At the HSE06 hybrid DFT level, an O vacancy near the Al₂O₃/In-terminated InP(001) interface (0.1 Å into the amorphous Al2O3 from interface 1, the upper cation-terminated (001) face of InP against Al2O3, at a site bonded to 1 Al + 2 In) (remark: one site in one model; a metastable level; includes a wider rearrangement of the stack; not converged with the cell's size; a lower structure may be missing; this method missed its lab check) shows a transition level above valence band of InP (+2/+1) of 0.57 eV, a transition level below conduction band of InP (+2/+1) of 0.75 eV, a transition level above valence band of amorphous Al2O3 (+2/+1) of 2.28 eV and a transition level below conduction band of amorphous Al2O3 (+2/+1) of 3.16 eV.